Simulation summary

With r2SCAN on HSE06 geometries, we obtain for the vacancy–Si complex (VB–SiB) in h-BN (at the measured lattice, charge -3, spin 1/2, about C1 symmetry, nucleus: N with 3 B at 1.44 to 1.47 Å, 3.27 Å from the atom with the most spin) (remark: in a test radical the isotropic part was over 25% off the all-electron value) a ¹⁴N Fermi contact hyperfine constant of 7.12 MHz and a dipolar hyperfine coupling T of ¹⁴N (A∥ = A_iso + 2T) of 1.39 MHz.
Calculations on Pb at the Ga position (PbGa) in GaN (charge 0, spin 1/2, about C3v symmetry, nucleus: N with 3 Ga at 1.92 to 1.93 Å and 1 Pb at 2.23 Å, 3.66 Å from the atom with the most spin, mean of 3 alike) with HSE06 yield a ¹⁴N Fermi contact hyperfine constant of 52.7 MHz, a dipolar hyperfine coupling T of ¹⁴N (A∥ = A_iso + 2T) of 8.82 MHz, a ¹⁴N nuclear quadrupole coupling constant of 0.07 MHz, a ∫(ρ↑ − ρ↓) dV over the atom's Voronoi cell of 0.170 electrons, a Ns↑ − Ns↓ in the atom's PAW sphere of 0.019 electrons and a PAW-sphere p spin population of the atom of 0.118 electrons.
Calculations on Y on Al's site next to a vacancy of N in wurtzite AlN [P63mc] (charge 0, spin 1/2, about Cs symmetry, nucleus: N with 4 Al at 1.87 to 1.90 Å, 3.68 Å from the atom with the most spin, mean of 2 alike) with HSE06 yield a ¹⁴N Fermi contact hyperfine constant of 16.4 MHz, a dipolar hyperfine coupling T of ¹⁴N (A∥ = A_iso + 2T) of 1.89 MHz, a ∫(ρ↑ − ρ↓) dV over the atom's Voronoi cell of 0.043 electrons, a Ns↑ − Ns↓ in the atom's PAW sphere of 0.005 electrons and a PAW-sphere p spin population of the atom of 0.024 electrons.